Calculated properties

Q: What does transition-state theory on rev-vdW-DF2//r2SCAN+rVV10 (no better than guessing on published processes) give for the initial uptake of MoO2Cl2 after the inhibitor dichlorodimethylsilane (100 Pa; a layer with a one-molecule gap in each cell wherever it stays) on adsorbate-free W(110) against non-crystalline Si3N4 with 4.3 NH2 and 4.3 NH per square nanometre (precursor at 10 Pa) (remark: this method missed its lab check on sticking probabilities; first steps on ideal surfaces, not a film's selectivity; one patch of a glass that a learned potential made; the slab has a lower form; this approach missed its lab check on selectivity; uptake on Si3N4 is rough; uptake on W(110) may be too high)?
A: The log10 of the uptake rate on W(110) over that on Si3N4 (250 °C) is 4.4, the log10 of the uptake rate on W(110) over that on Si3N4 (400 °C) is 3.9 and the log10 of the uptake rate on W(110) over that on Si3N4 (550 °C) is 3.7.

Task: estimate the transition-state theory on rev-vdW-DF2//r2SCAN+rVV10 result for the reaction O-[C5H15N2Si]* + Ru(EtCp)2 → O-Ru(EtCp)* + [C5H15N2Si]EtCp (Ru(EtCp)2 = bis(ethylcyclopentadienyl)ruthenium) at a full inhibitor layer of tris(dimethylamino)(methyl)silane (bound by SiMe(NMe2)3 + H* → SiC5H15N2* + C2H7N; 1.4 per nm²), less one molecule per cell, on amorphous SiO2 with 4.1 OH per nm² (1.45 nm² cell, gas at 10 Pa) (remark: not checked against measurements; from a constrained structure, not a true saddle; one patch of a glass that a learned potential made; the slab has a lower form; with estimated vibrations).
Answer: log10 of the rate constant of the reaction from the adsorbed state in s⁻¹ (250 °C) -35.8